Computed values

According to DFT-PBEsol, Ca2GaSn (space group Amm2) has a lattice parameter along the a axis of 4.313 angstrom, a b-axis length of 4.533 angstrom, a unit-cell edge length c of 11.27 angstrom, a ρ of 4.048 g/cm3 and an average distance from each atom to its closest neighbor of 2.968 angstrom.
According to PBE+D3(BJ), Hg3S2Se (space group C2, no. 5) has a lattice parameter along the a axis of 7.352 angstrom, a b-axis length of 4.192 angstrom, a unit-cell edge length c of 9.593 angstrom, a ρ of 8.368 g/cm3, an average distance from each atom to its closest neighbor of 2.427 angstrom and a lattice parameter β (conventional cell) of 90.72 degrees.
According to DFT-PBEsol, GaScSi2O7 (space group C2, no. 5) (at 10 GPa) has a lattice parameter along the a axis of 6.252 angstrom, a b-axis length of 8.080 angstrom, a unit-cell edge length c of 4.569 angstrom, a ρ of 4.148 g/cm3, an average distance from each atom to its closest neighbor of 1.688 angstrom and a shortest Ga–neighbor distance in the first coordination shell of 1.932 angstrom.
At the DFT-PBEsol level, CuInO (space group Cmme, no. 67) (at 3 GPa) (remark: doubtful) shows a lattice parameter along the a axis of 5.987 angstrom, a b-axis length of 8.766 angstrom, a unit-cell edge length c of 3.497 angstrom and a ΔV/V_0 of -8.260 %.